r2SCAN run on VN in P-6m2, F trapped at a vacancy of N, F next to 6 V and 8 N (remark: rough, from a coarse k-mesh) finished: defect relaxation volume = 2.5 Å³
HSE06 run on cubic carbon in #227, substitutional S impurity complexed with a substitutional Mg impurity, most favourable atomic arrangement for each defect charge finished: relaxation volume ΔV_rel of the 0 charge state = 16.0 Å³, dE_f/dε for biaxial strain in the (001) plane, tension positive, q = 0 = -827 meV/%, strain sensitivity of the defect formation energy under [110] uniaxial tensile stress, signed minimum over orientations (q = 0) = -527 meV/%, dE_f/dε for uniaxial stress ∥ [110] (ε > 0 in tension, q = 0, max. over orientations) = -292 meV/%
DD-r2SCAN run on α-gallium nitride, S-on-N substitution complexed with a F-on-N substitution, most favourable atomic arrangement for each defect charge (remark: the pair may not be bound; not checked against measurements) finished: relaxation volume ΔV_rel of the +3 charge state, Fermi energy at the valence band edge = 20.0 Å³, V_rel (q = +3, EF = CBM) = 38.1 Å³, change in formation energy per unit tensile biaxial strain in the (001) plane for charge state +3 with the Fermi level at the valence band maximum = -505 meV/%, strain derivative of the defect formation energy for uniaxial stress along [100] (tensile strain positive), charge state +3, EF at the VBM, minimum over defect orientations = -172 meV/%, maximum strain derivative of the defect formation energy over orientations, uniaxial tension along [100], charge state +3, Fermi level at the VBM = -169 meV/%
DD-r2SCAN run on alpha-quartz silica, interstitial Cu atom complexed with a C-on-O substitution, most favourable atomic arrangement for each defect charge (remark: not checked against measurements) finished: relaxation volume ΔV_rel of the 0 charge state = 27.1 Å³
DD-r2SCAN run on diamond cubic silicon in #227, substitutional Zn impurity complexed with a substitutional C impurity, most favourable atomic arrangement for each defect charge finished: relaxation volume ΔV_rel of the -1 charge state, Fermi energy at the valence band edge = -22.1 Å³, V_rel (q = -1, EF = CBM) = -19.4 Å³, (dE_f/dε_∥)_min over orientations, (001) biaxial strain, tension positive, q = -1, EF = E_VBM = 134 meV/%, biaxial strain coefficient of the defect formation energy ((001) plane, tensile positive), highest value over all orientations, charge state -1, Fermi energy at the valence-band edge = 193 meV/%, strain derivative of the defect formation energy for uniaxial stress along [110] (tensile strain positive), charge state -1, EF at the VBM, minimum over defect orientations = 54 meV/%, maximum strain derivative of the defect formation energy over orientations, uniaxial tension along [110], charge state -1, Fermi level at the VBM = 126 meV/%
HSE06 run on wurtzite zinc oxide in #186, vanadium-on-Zn substitution, most favourable atomic arrangement for each defect charge (remark: not checked against measurements) finished: relaxation volume ΔV_rel of the +2 charge state, Fermi energy at the valence band edge = 6.5 Å³, V_rel (q = +2, EF = CBM) = 11.6 Å³, change in formation energy per unit tensile biaxial strain in the (001) plane for charge state +2 with the Fermi level at the valence band maximum = -100 meV/%, strain derivative of the defect formation energy for uniaxial stress along [100] (tensile strain positive), charge state +2, EF at the VBM, minimum over defect orientations = -31 meV/%, maximum strain derivative of the defect formation energy over orientations, uniaxial tension along [100], charge state +2, Fermi level at the VBM = -23 meV/%
HSE06 run on cubic boron arsenide, interstitial Be atom, at the global minimum of its migration energy profile (remark: not checked against measurements) finished: relaxation volume ΔV_rel of the +2 charge state, Fermi energy at the valence band edge = 6.8 Å³, V_rel (q = +2, EF = CBM) = 4.6 Å³
HSE06 run on wurtzite AlN in P63mc, Sc on Al's site next to Y on Al's site, in its lowest form at each charge (remark: the pair may not be bound; not checked against measurements) finished: relaxation volume ΔV_rel of the +1 charge state, Fermi energy at the valence band edge = 19.0 Å³, V_rel (q = +1, EF = CBM) = 26.0 Å³, change in formation energy per unit tensile biaxial strain in the (001) plane for charge state +1 with the Fermi level at the valence band maximum = -386 meV/%, strain derivative of the defect formation energy for uniaxial stress along [100] (tensile strain positive), charge state +1, EF at the VBM, minimum over defect orientations = -146 meV/%, maximum strain derivative of the defect formation energy over orientations, uniaxial tension along [100], charge state +1, Fermi level at the VBM = -126 meV/%
PBEsol run on cubic nickel in #225, Au–vacancy pair, at the global minimum of its migration energy profile (remark: the same calculation in RPBE missed its lab check) finished: defect relaxation volume = 3.1 Å³
DD-r2SCAN run on cubic cadmium telluride, Y-on-Cd substitution, most favourable atomic arrangement for each defect charge (remark: not checked against measurements) finished: relaxation volume ΔV_rel of the +1 charge state, Fermi energy at the valence band edge = 19.6 Å³, V_rel (q = +1, EF = CBM) = 33.0 Å³, change in formation energy per unit tensile biaxial strain in the (001) plane for charge state +1 with the Fermi level at the valence band maximum = -34 meV/%, slope of defect formation energy vs. tensile strain, uniaxial stress along [110], charge +1, Fermi level at the valence band edge = -17 meV/%
r2SCAN run on tetragonal zirconium silicate in #141, interstitial Sb atom, at the global minimum of its migration energy profile (remark: not checked against measurements) finished: relaxation volume ΔV_rel of the +3 charge state, Fermi energy at the valence band edge = 24.6 Å³, V_rel (q = +3, EF = CBM) = 37.8 Å³
HSE06 run on 4H-silicon carbide, vanadium-on-Si substitution complexed with a Be-on-Si substitution, most favourable atomic arrangement for each defect charge (remark: not checked against measurements) finished: relaxation volume ΔV_rel of the 0 charge state = 1.3 Å³, dE_f/dε for biaxial strain in the (001) plane, tension positive, q = 0 = -60 meV/%, strain sensitivity of the defect formation energy under [100] uniaxial tensile stress, signed minimum over orientations (q = 0) = -35 meV/%, dE_f/dε for uniaxial stress ∥ [100] (ε > 0 in tension, q = 0, max. over orientations) = -13 meV/%
DD-r2SCAN run on zincblende gallium antimonide in #216, Mn-on-Ga substitution, most favourable atomic arrangement for each defect charge (remark: not checked against measurements) finished: relaxation volume ΔV_rel of the -1 charge state, Fermi energy at the valence band edge = 4.2 Å³, V_rel (q = -1, EF = CBM) = -19.0 Å³, change in formation energy per unit tensile biaxial strain in the (001) plane for charge state -1 with the Fermi level at the valence band maximum = -17 meV/%, slope of defect formation energy vs. tensile strain, uniaxial stress along [110], charge -1, Fermi level at the valence band edge = -8 meV/%
r2SCAN run on rhombohedral LaAlO3 in R-3c, Cr on Al's site, in its lowest form at each charge (remark: rough, as the host's stress is far from linear; not checked against measurements) finished: relaxation volume ΔV_rel of the 0 charge state = 4.4 Å³
HSE06 run on monoclinic zirconia, Nb-on-Zr substitution complexed with a N-on-O substitution, most favourable atomic arrangement for each defect charge (remark: not checked against measurements) finished: relaxation volume ΔV_rel of the 0 charge state = -2.9 Å³, dE_f/dε for biaxial strain in the (001) plane, tension positive, q = 0 = 70 meV/%, ∂E_form/∂ε for [100] uniaxial loading with free lateral relaxation, tensile strain positive, charge 0 = 20 meV/%
DD-r2SCAN run on Si2N2O in Cmc21, Al on Si's site next to a vacancy of O, in its lowest form at each charge (remark: not checked against measurements) finished: relaxation volume ΔV_rel of the +1 charge state, Fermi energy at the valence band edge = 8.7 Å³, V_rel (q = +1, EF = CBM) = 18.8 Å³, change in formation energy per unit tensile biaxial strain in the (001) plane for charge state +1 with the Fermi level at the valence band maximum = -82 meV/%, slope of defect formation energy vs. tensile strain, uniaxial stress along [100], charge +1, Fermi level at the valence band edge = 61 meV/%